When amorphous HfO₂–ZrO₂–Al₂O₃ (57.8 mol% HfO₂, 35.3 mol% ZrO₂, 7 mol% Al₂O₃) is calculated with r²SCAN with HSE06's shift (remark: a learned potential made the glass), the calculated Tauc gap is 5.279 eV and the refractive index at 633 nm is 2.088.